Computed values

Crystal; Symmetry; Functional; Volume [Å³ per atom]
CoTiMoS₆; R3m; r2SCAN+rVV10; 17.6
CoBTe₃; P-3; r2SCAN+rVV10; 22.4